DFT results

| formula | space group | case | method | remark | result |
|---|---|---|---|---|---|
| La2Pt3AgSi4 | P-4m2 | neutral Si vacancy (site 1 of 3), 40-atom cell | r2SCAN meta-GGA | - | average nearest-neighbor outward relaxation at the defect site 0.069 Å; largest displacement magnitude among host-lattice atoms 0.092 Å |
| Sc2HfZn6 | P6/mmm | neutral Sc-on-Zn antisite, 27-atom cell | r2SCAN meta-GGA | - | average nearest-neighbor outward relaxation at the defect site 0.090 Å; largest displacement magnitude among host-lattice atoms 0.219 Å |
| orthorhombic Cs2 Li2 Se4 Zr1 | C222 | neutral vacancy on the Li sublattice (V_Li) (site 2 of 2), supercell of 36 atoms | r2SCAN meta-GGA | - | average nearest-neighbor outward relaxation at the defect site 0.143 Å; largest displacement magnitude among host-lattice atoms 0.160 Å |
| Pb5S2Se3 | Immm | neutral Pb vacancy (next to 2 S and 4 Se), 30-atom cell | r2SCAN meta-GGA | - | average nearest-neighbor outward relaxation at the defect site 0.088 Å; largest displacement magnitude among host-lattice atoms 0.159 Å |
| tetragonal Ni4 Sb3 Sn1 Sr2 | P-4m2 | neutral vacancy on the Sb sublattice (V_Sb) (4-fold site), supercell of 30 atoms | r2SCAN meta-GGA | - | average nearest-neighbor outward relaxation at the defect site 0.152 Å; largest displacement magnitude among host-lattice atoms 0.160 Å |
| monoclinic ordered Mg0.25Zn0.75Se0.25Te0.75 | Cm | neutral Se-on-Te antisite (Se_Te) (next to 2 Mg and 2 Zn), supercell of 32 atoms | DFT (PBEsol) | - | average nearest-neighbor outward relaxation at the defect site -0.138 Å; largest displacement magnitude among host-lattice atoms 0.163 Å |
| SnGeSi4N8 | Pm | neutral Ge-on-Si antisite (site 1 of 4), 28-atom cell | r2SCAN meta-GGA | - | average nearest-neighbor outward relaxation at the defect site 0.082 Å; largest displacement magnitude among host-lattice atoms 0.090 Å |
| tetragonal ordered In0.5Ga0.25Al0.25Sb | P-4m2 | neutral vacancy on the Sb sublattice (V_Sb) (next to 2 Ga and 2 In), supercell of 32 atoms | r2SCAN meta-GGA | - | average nearest-neighbor outward relaxation at the defect site -0.144 Å; largest displacement magnitude among host-lattice atoms 0.693 Å |
| InNH5OF4 | P-1 | neutral H vacancy (site 3 of 5), 24-atom cell | r2SCAN meta-GGA | - | average nearest-neighbor outward relaxation at the defect site 0.204 Å; largest displacement magnitude among host-lattice atoms 0.206 Å |
| In2STe2 | Cm | neutral In vacancy, 35-atom cell | HSE06 hybrid DFT | doubtful: the cell, or its vacuum, may be too small for this result | average nearest-neighbor outward relaxation at the defect site 1.683 Å; largest displacement magnitude among host-lattice atoms 1.994 Å |
| monoclinic Cu1 Mg2 Y2 | C2/c | neutral vacancy on the Mg sublattice (V_Mg), supercell of 30 atoms | r2SCAN meta-GGA | - | average nearest-neighbor outward relaxation at the defect site -0.040 Å; largest displacement magnitude among host-lattice atoms 0.419 Å |
| Sr3Bi2 | R-3c | neutral Bi vacancy, 30-atom cell | r2SCAN meta-GGA | - | average nearest-neighbor outward relaxation at the defect site -0.053 Å; largest displacement magnitude among host-lattice atoms 0.217 Å |
| monoclinic Al2 Cu1 Y1 | C2/m | neutral vacancy on the Cu sublattice (V_Cu) (site 2 of 2), supercell of 36 atoms | r2SCAN meta-GGA | - | average nearest-neighbor outward relaxation at the defect site -0.037 Å; largest displacement magnitude among host-lattice atoms 0.059 Å |
| cubic Ag1 Cu4 Ti1 | F-43m | neutral vacancy on the Ti sublattice (V_Ti), supercell of 24 atoms | r2SCAN meta-GGA | - | average nearest-neighbor outward relaxation at the defect site 0.010 Å; largest displacement magnitude among host-lattice atoms 0.021 Å |
| monoclinic C7 Hf4 N1 Zr4 | Cm | neutral vacancy on the C sublattice (V_C) (site 3 of 7), supercell of 48 atoms | r2SCAN meta-GGA | - | average nearest-neighbor outward relaxation at the defect site 0.107 Å; largest displacement magnitude among host-lattice atoms 0.126 Å |
| cubic Co7 Nb1 | Fm-3m | neutral Co-on-Nb antisite (Co_Nb), supercell of 32 atoms | DFT (PBEsol) | - | average nearest-neighbor outward relaxation at the defect site -0.073 Å; largest displacement magnitude among host-lattice atoms 0.073 Å |
| tetragonal In1 Mg1 Rh4 Zn2 | P4/mmm | neutral In-on-Zn antisite (In_Zn) (site 2 of 2), supercell of 32 atoms | r2SCAN meta-GGA | - | average nearest-neighbor outward relaxation at the defect site 0.041 Å; largest displacement magnitude among host-lattice atoms 0.042 Å |
| cubic barium hexaboride (BaB6) | Pm-3m | neutral vacancy on the Ba sublattice (V_Ba), supercell of 28 atoms | DFT (PBEsol) | - | average nearest-neighbor outward relaxation at the defect site -0.013 Å; largest displacement magnitude among host-lattice atoms 0.016 Å |
| tetragonal Al2 Ru1 Sc3 | P4/mmm | neutral Sc-on-Al antisite (Sc_Al), supercell of 24 atoms | r2SCAN meta-GGA | doubtful: the result may have an error that comes from the set-up or the analysis | average nearest-neighbor outward relaxation at the defect site 0.021 Å |
| monoclinic Ca1 Pt7 Si2 Sr2 | C2/m | neutral vacancy on the Si sublattice (V_Si), supercell of 36 atoms | r2SCAN meta-GGA | - | average nearest-neighbor outward relaxation at the defect site -0.048 Å; largest displacement magnitude among host-lattice atoms 0.129 Å |
| Y5Pd2Ag | Fmmm | neutral Ag vacancy, 32-atom cell | r2SCAN meta-GGA | - | average nearest-neighbor outward relaxation at the defect site 0.034 Å; largest displacement magnitude among host-lattice atoms 0.314 Å |
| rhombohedral Mg1 S5 Se1 Zn5 | R3m | neutral S-on-Se antisite (S_Se), supercell of 48 atoms | HSE06 hybrid DFT | - | average nearest-neighbor outward relaxation at the defect site -0.079 Å; largest displacement magnitude among host-lattice atoms 0.101 Å |
| tetragonal As4 Au1 La2 Ni3 | P-4m2 | neutral vacancy on the La sublattice (V_La), supercell of 30 atoms | r2SCAN meta-GGA | - | average nearest-neighbor outward relaxation at the defect site -0.023 Å; largest displacement magnitude among host-lattice atoms 0.143 Å |
| tetragonal Au3 Mo1 Pd12 | P4/mmm | neutral Au-on-Pd antisite (Au_Pd) (site 4 of 5), supercell of 32 atoms | r2SCAN meta-GGA | - | average nearest-neighbor outward relaxation at the defect site 0.022 Å; largest displacement magnitude among host-lattice atoms 0.068 Å |